According to GGA-PBE, tetragonal HfZrGeSnO₈ [I-4, No. 82] (remark: doubtful) has an orientationally averaged effective hole mass (harmonic average) of 3.193 m0.
At the r2SCAN+rVV10 level, TiMoSe4 [Pmma] shows a density of states within about 0.4 eV of the Fermi energy of 0.526 states/eV per atom.
According to MACE-MPA-0 (machine-learned potential), monoclinic Sr₂HfTiO₆ [C2/m, No. 12] has a volume of 13 Å³ per atom.
At the GGA-PBEsol level, monoclinic Ag₂In₂Sn [Cm, No. 8] ((100) biaxial strain, ε = +2%) shows a calculated band-gap energy of 0.0 eV.